Simulation summary

According to r2SCAN with HSE06 band edges, a Nb substitutional on Al in MgAl2O4 spinel (at the chemical-potential limit giving the lowest formation energy, Δμ(Nb) = -0.4 eV, Δμ(Al) = -2.16 eV (elemental references)) (remark: not checked against measurements) has a formation energy E_f of the defect with charge +2 for a Fermi level at the top of the valence band of -5.67 eV, a formation energy E_f of the defect with charge +1 for a Fermi level at the top of the valence band of -2.23 eV, a formation energy E_f of the defect with charge 0 for a Fermi level at the top of the valence band of 2.37 eV, a formation energy E_f of the defect with charge -1 for a Fermi level at the top of the valence band of 8.12 eV, a formation energy E_f of the defect with charge -2 for a Fermi level at the top of the valence band of 16.11 eV and an energy of defect formation with the Fermi level at the gap centre of 1.36 eV. According to r2SCAN with HSE06 band edges, a Gd substitutional on Si in beta-Si3N4 (at the chemical-potential limit giving the lowest formation energy, Δμ(Gd) = -3.13 eV, Δμ(Si) = -1.6 eV (elemental references)) (remark: not converged with the cell's size; the guest's 4f shell is frozen; not checked against measurements) has a formation energy E_f of the defect with charge -2 for a Fermi level at the top of the valence band of 12.59 eV. At the r2SCAN with HSE06 band edges level, P on O's site in alpha-quartz SiO2 [P3221] (in the growth that favours it most, with chemical potentials relative to the elements of -0.11 eV for P and -4.41 eV for O) (remark: not converged with the cell's size; an unsure finite-size correction; not checked against measurements) shows a formation energy E_f of the defect with charge +4 for a Fermi level at the top of the valence band of -3.27 eV. According to r2SCAN with HSE06 band edges, a Ga substitutional on Mg in ordered Mg0.25Zn0.75Se [P-43m] (chemically ordered alloy, growth conditions giving the lowest formation energy, Δμ(Ga) = 0 eV, Δμ(Mg) = -1.56 eV with respect to elemental Ga and Mg) (remark: not checked against measurements) has a formation energy E_f of the defect with charge +1 for a Fermi level at the top of the valence band of -1.50 eV, a formation energy E_f of the defect with charge -1 for a Fermi level at the top of the valence band of 3.95 eV and an energy of defect formation with the Fermi level at the gap centre of -0.18 eV. According to r2SCAN with HSE06 band edges + a polaron self-interaction correction, a P substitutional on Se in ordered Mg0.125Zn0.875Se [F-43m] (ordered-alloy host, Wyckoff position 16e, coordinated by 3 Zn and 1 Mg (mean bond length 2.47 Å), growth limit most favourable to the defect, Δμ(P) = -0.4 eV, Δμ(Se) = -1.5 eV vs. the elemental phases) (remark: not checked against measurements) has a formation energy E_f of the defect with charge 0 for a Fermi level at the top of the valence band of 1.19 eV. At the r2SCAN with HSE06 band edges level, a Be substitutional on Al in YAl3N4 [Cm] (chemically ordered alloy, host site 2a with 4-fold N coordination, d_avg = 1.92 Å, in the growth limit that most favors the defect, μ_Be = -1.33 eV and μ_Al = -2.23 eV vs. the elements) (remark: the host itself is unstable; the chemical potentials are unsure; not checked against measurements) shows a formation energy E_f of the defect with charge +3 for a Fermi level at the top of the valence band of -0.31 eV, a formation energy E_f of the defect with charge +2 for a Fermi level at the top of the valence band of 0.01 eV, a formation energy E_f of the defect with charge 0 for a Fermi level at the top of the valence band of 1.74 eV, a formation energy E_f of the defect with charge -1 for a Fermi level at the top of the valence band of 2.98 eV and an energy of defect formation with the Fermi level at the gap centre of 1.13 eV. According to r2SCAN with HSE06 band edges, Si at an interstitial site in alpha-Al2O3 (at the chemical-potential limit giving the lowest formation energy, Δμ(Si) = 0 eV (elemental reference)) (remark: a lower state may be missing; not checked against measurements) has a formation energy E_f of the defect with charge -4 for a Fermi level at the top of the valence band of 40.27 eV. At the r2SCAN+rVV10 with HSE06 band edges level, interstitial F in wurtzite CdSe [P63mc] (in the growth that favours it most, with chemical potentials relative to the elements of -3.08 eV for F) (remark: a lower state may be missing; not checked against measurements) shows a formation energy E_f of the defect with charge +1 for a Fermi level at the top of the valence band of 1.17 eV. According to r2SCAN with HSE06 band edges, a Ti substitutional on Ga in ordered Ga0.75Al0.25P [P-43m] (chemically ordered alloy, growth conditions giving the lowest formation energy, Δμ(Ti) = -1.6 eV, Δμ(Ga) = 0 eV with respect to elemental Ti and Ga) (remark: not checked against measurements) has a formation energy E_f of the defect with charge +1 for a Fermi level at the top of the valence band of 1.11 eV, a formation energy E_f of the defect with charge 0 for a Fermi level at the top of the valence band of 2.04 eV, a formation energy E_f of the defect with charge -1 for a Fermi level at the top of the valence band of 3.79 eV and an energy of defect formation with the Fermi level at the gap centre of 2.04 eV. At the r2SCAN with HSE06 band edges level, a Hf substitutional on In in ordered In0.25Al0.75As [P-43m] (chemically ordered alloy, growth conditions giving the lowest formation energy, Δμ(Hf) = -1.52 eV, Δμ(In) = 0 eV with respect to elemental Hf and In) (remark: not checked against measurements) shows a formation energy E_f of the defect with charge +1 for a Fermi level at the top of the valence band of 0.79 eV, a formation energy E_f of the defect with charge -1 for a Fermi level at the top of the valence band of 4.91 eV, a formation energy E_f of the defect with charge -2 for a Fermi level at the top of the valence band of 7.26 eV and an energy of defect formation with the Fermi level at the gap centre of 1.86 eV. At the r2SCAN with HSE06 band edges level, interstitial W in zinc-blende ZnS [F-43m] (in the growth that favours it most, with chemical potentials relative to the elements of 0 eV for W) (remark: a lower state may be missing; an unsure finite-size correction; not checked against measurements) shows a formation energy E_f of the defect with charge +4 for a Fermi level at the top of the valence band of 1.96 eV and a formation energy E_f of the defect with charge +3 for a Fermi level at the top of the valence band of 1.35 eV. At the r2SCAN+rVV10 with HSE06 band edges level, a F substitutional on Se in rock-salt PbSe (at the chemical-potential limit giving the lowest formation energy, Δμ(F) = -3.89 eV, Δμ(Se) = -1.33 eV (elemental references)) (remark: not checked against measurements) shows a formation energy E_f of the defect with charge +1 for a Fermi level at the top of the valence band of 0.32 eV and an energy of defect formation with the Fermi level at the gap centre of 0.68 eV. At the DFT-HSE06 level, Ar at an interstitial site in Bi3SbTe6 [R-3m] (ordered alloy, chemical potentials referenced to the elemental phases) (remark: a lower state may be missing; the guest may have taken a host atom's site; not checked against measurements) shows a formation energy E_f of the defect with charge +4 for a Fermi level at the top of the valence band of 2.00 eV. At the r2SCAN+rVV10 with HSE06 band edges level, Co on Bi's site in rhombohedral Bi2Te3 [R-3m] (in the growth that favours it most, with chemical potentials relative to the elements of 0 eV for Co and -0.21 eV for Bi) (remark: not checked against measurements) shows a formation energy E_f of the defect with charge 0 for a Fermi level at the top of the valence band of 1.38 eV, a formation energy E_f of the defect with charge -1 for a Fermi level at the top of the valence band of 1.59 eV, a formation energy E_f of the defect with charge -2 for a Fermi level at the top of the valence band of 2.30 eV and an energy of defect formation with the Fermi level at the gap centre of 1.17 eV. At the r2SCAN+rVV10 with HSE06 band edges level, a Pt substitutional on Cd in ordered Mg0.75Cd0.25Te [P-43m] (ordered alloy phase, chemical potential of platinum set to 0 eV and of cadmium to 0 eV, measured from their elemental values) (remark: an unsure finite-size correction; not checked against measurements) shows a formation energy E_f of the defect with charge +3 for a Fermi level at the top of the valence band of 2.48 eV. According to DFT-HSE06, an Au substitutional on Ca in CaF2 [Fm-3m] (using elemental reference phases for the atomic chemical potentials) (remark: not checked against measurements) has a formation energy E_f of the defect with charge -1 for a Fermi level at the top of the valence band of 14.72 eV and a formation energy E_f of the defect with charge -3 for a Fermi level at the top of the valence band of 29.01 eV. According to r2SCAN+rVV10 with HSE06 band edges, Ir on Bi's site in rhombohedral Bi2Se3 [R-3m] (in the growth that favours it most, with chemical potentials relative to the elements of -0.17 eV for Ir and -0.29 eV for Bi) (remark: the defect may not keep this charge in a larger cell; not checked against measurements) has a formation energy E_f of the defect with charge +4 for a Fermi level at the top of the valence band of 1.95 eV, a formation energy E_f of the defect with charge +3 for a Fermi level at the top of the valence band of 1.70 eV and a formation energy E_f of the defect with charge +2 for a Fermi level at the top of the valence band of 1.49 eV. According to r2SCAN+rVV10 with HSE06 band edges, a Be substitutional on Sb in BiSbTe3 [P2/m] (chemically ordered alloy, growth conditions giving the lowest formation energy, Δμ(Be) = -0.92 eV, Δμ(Sb) = -0.33 eV with respect to elemental Be and Sb) (remark: an unsure finite-size correction; not checked against measurements) has a formation energy E_f of the defect with charge +1 for a Fermi level at the top of the valence band of 1.47 eV, a formation energy E_f of the defect with charge -1 for a Fermi level at the top of the valence band of 1.03 eV and an energy of defect formation with the Fermi level at the gap centre of 0.73 eV. According to r2SCAN with HSE06 band edges, In on Hf's site in HfZrO4 [Cmmm] (in the growth that favours it most, with chemical potentials relative to the elements of -2.98 eV for In and -9.21 eV for Hf) (remark: the host itself is unstable; the chemical potentials are unsure; not checked against measurements) has a formation energy E_f of the defect with charge +1 for a Fermi level at the top of the valence band of 1.74 eV. At the r2SCAN+rVV10 with HSE06 band edges level, I on S's site in Ge4SeS3 [P-1] (an ordered alloy, on the 2i site with 3 Ge neighbours at a mean 2.43 Å, in the growth that favours it most, with chemical potentials relative to the elements of -1.06 eV for I and -0.6 eV for S) (remark: not converged with the cell's size; not checked against measurements) shows a formation energy E_f of the defect with charge +1 for a Fermi level at the top of the valence band of 0.86 eV and an energy of defect formation with the Fermi level at the gap centre of 1.67 eV. At the r2SCAN with HSE06 band edges level, a Hf substitutional on In in ordered In0.25Al0.75P [P-43m] (chemically ordered alloy, growth conditions giving the lowest formation energy, Δμ(Hf) = -2.12 eV, Δμ(In) = 0 eV with respect to elemental Hf and In) (remark: not checked against measurements) shows a formation energy E_f of the defect with charge +1 for a Fermi level at the top of the valence band of 0.75 eV, a formation energy E_f of the defect with charge -1 for a Fermi level at the top of the valence band of 5.44 eV and an energy of defect formation with the Fermi level at the gap centre of 1.95 eV. At the r2SCAN+rVV10 with HSE06 band edges level, a Fe substitutional on Mo in 2H-MoTe2 (at the chemical-potential limit giving the lowest formation energy, Δμ(Fe) = -0.1 eV, Δμ(Mo) = -0.72 eV (elemental references)) (remark: a lower state may be missing; not checked against measurements) shows a formation energy E_f of the defect with charge +2 for a Fermi level at the top of the valence band of 1.05 eV. According to DFT-HSE06, a Sn substitutional on Ta in B-Ta2O5 [C2/c] (using elemental reference phases for the atomic chemical potentials) (remark: a hybrid suits this metal reservoir poorly; not checked against measurements) has a formation energy E_f of the defect with charge +1 for a Fermi level at the top of the valence band of 6.38 eV. According to r2SCAN with HSE06 band edges, a Se substitutional on O in inverse spinel Zn2SnO4 [P4122] (Wyckoff site 8d, coordinated by 3 Zn and 1 Sn, average bond length 2.04 Å, under the growth conditions most favorable for the defect, Δμ_Se = 0 eV, Δμ_O = -1.58 eV) (remark: not checked against measurements) has a formation energy E_f of the defect with charge +2 for a Fermi level at the top of the valence band of -0.38 eV, a formation energy E_f of the defect with charge +1 for a Fermi level at the top of the valence band of 0.68 eV, a formation energy E_f of the defect with charge 0 for a Fermi level at the top of the valence band of 2.17 eV and an energy of defect formation with the Fermi level at the gap centre of 2.17 eV. According to r2SCAN with HSE06 band edges, a Re substitutional on Zr in zircon (ZrSiO4) (at the chemical-potential limit giving the lowest formation energy, Δμ(Re) = 0 eV, Δμ(Zr) = -6.55 eV (elemental references)) (remark: not checked against measurements) has a formation energy E_f of the defect with charge -3 for a Fermi level at the top of the valence band of 19.81 eV and an energy of defect formation with the Fermi level at the gap centre of 2.94 eV. At the r2SCAN+rVV10 with HSE06 band edges level, Nb on Ga's site in GaAlSb2 [P-4m2] (an ordered alloy, in the growth that favours it most, with chemical potentials relative to the elements of -0.81 eV for Nb and -0.3 eV for Ga) (remark: not converged with the cell's size; not checked against measurements) shows a formation energy E_f of the defect with charge -1 for a Fermi level at the top of the valence band of 3.96 eV. According to r2SCAN+rVV10 with HSE06 band edges, Ni at an interstitial site in ordered AlSb0.75As0.25 [P-43m] (chemically ordered alloy, growth conditions giving the lowest formation energy, Δμ(Ni) = -0.86 eV with respect to elemental Ni) (remark: a lower state may be missing; not checked against measurements) has a formation energy E_f of the defect with charge +2 for a Fermi level at the top of the valence band of 1.66 eV, a formation energy E_f of the defect with charge +1 for a Fermi level at the top of the valence band of 1.76 eV, a formation energy E_f of the defect with charge 0 for a Fermi level at the top of the valence band of 2.05 eV, a formation energy E_f of the defect with charge -1 for a Fermi level at the top of the valence band of 3.84 eV, a formation energy E_f of the defect with charge -2 for a Fermi level at the top of the valence band of 5.23 eV and an energy of defect formation with the Fermi level at the gap centre of 2.05 eV. According to r2SCAN with HSE06 band edges, P on Ga's site in Ga7AlAs8 [F-43m] (an ordered alloy, on the 4a site with 4 As neighbours at a mean 2.46 Å, in the growth that favours it most, with chemical potentials relative to the elements of -0.24 eV for P and -0.9 eV for Ga) (remark: the defect may not keep this charge in a larger cell; not checked against measurements) has a formation energy E_f of the defect with charge -1 for a Fermi level at the top of the valence band of 4.18 eV. According to r2SCAN+rVV10 with HSE06 band edges, a Sr substitutional on Ga in GaSb (at the chemical-potential limit giving the lowest formation energy, Δμ(Sr) = -2.25 eV, Δμ(Ga) = -0.32 eV (elemental references)) (remark: an unsure finite-size correction; not converged with the cell's size; not checked against measurements) has a formation energy E_f of the defect with charge +1 for a Fermi level at the top of the valence band of 2.65 eV, a formation energy E_f of the defect with charge 0 for a Fermi level at the top of the valence band of 2.78 eV, a formation energy E_f of the defect with charge -1 for a Fermi level at the top of the valence band of 3.00 eV and an energy of defect formation with the Fermi level at the gap centre of 2.56 eV. At the r2SCAN+rVV10 with HSE06 band edges level, Mn at an interstitial site in hexagonal BN (at the chemical-potential limit giving the lowest formation energy, Δμ(Mn) = -0.1 eV (elemental reference)) (remark: a lower state may be missing; not checked against measurements) shows a formation energy E_f of the defect with charge -2 for a Fermi level at the top of the valence band of 15.49 eV. At the r2SCAN with HSE06 band edges level, Nb on C's site in Si2CN4 [Aea2] (with chemical potentials relative to the elements of -2.85 eV for Nb and 0 eV for C) (remark: the host itself is unstable; the chemical potentials are unsure; not converged with the cell's size; an unsure finite-size correction; not checked against measurements) shows a formation energy E_f of the defect with charge -3 for a Fermi level at the top of the valence band of 16.64 eV, a formation energy E_f of the defect with charge -4 for a Fermi level at the top of the valence band of 23.16 eV and a formation energy E_f of the defect with charge -5 for a Fermi level at the top of the valence band of 28.78 eV. At the r2SCAN with HSE06 band edges level, a Te substitutional on P in ordered In0.5Al0.5P [P-4m2] (at the chemical-potential limit giving the lowest formation energy, Δμ(Te) = -0.38 eV, Δμ(P) = -0.18 eV (elemental references)) (remark: not converged with the cell's size; not checked against measurements) shows a formation energy E_f of the defect with charge +1 for a Fermi level at the top of the valence band of -0.39 eV and an energy of defect formation with the Fermi level at the gap centre of 0.74 eV.